Calculated properties

GGA-PBE gives Y2Al3BN6 (P3m1) an electron effective mass of 0.25 m_e. LDA gives Pb2FeCoO6 (Fm-3m) (under 12 GPa pressure) a volume of 10.0 Å³/atom.